tetragonal ordered In₀.₇₅Ga₀.₂₅P [P4̄m2]
functional: r²SCAN+rVV10
shear modulus G: 38 GPa
Young's modulus: 97 GPa

cubic Ti₇NbN₈ [Fm3̄m], (1 0 0) face
functional: DFT (r2SCAN)
specific surface energy: 1.5 J m⁻²